tricarbonyl(2,3-dimethylbutadiene)ruthenium adsorbed on bare Mo(110), molecular adsorbate, areal density 0.89 nm⁻²; rev-vdW-DF2 (remark: at best metastable, as a reacted form is lower in r2SCAN+rVV10); shortest bond from adsorbate Ru to surface Mo 2.75 Å
(2,4-dimethylpentadienyl)(ethylcyclopentadienyl)ruthenium adsorbed on bare β-Mo2N(001), molecular adsorbate, areal density 0.69 nm⁻²; r²SCAN+rVV10 (remark: partly dissociated, with a bond stretched by over 18%; the surface is metastable, as it has a lower form); shortest bond from adsorbate Ru to surface Mo 2.78 Å; shortest bond from adsorbate C to surface Mo 2.25 Å; shortest bond from adsorbate H to surface Mo 2.05 Å; shortest bond from adsorbate Ru to surface N 2.02 Å; largest change in Ru–C bond distance upon adsorption 1.310 Å; largest change in C–H bond distance upon adsorption 0.059 Å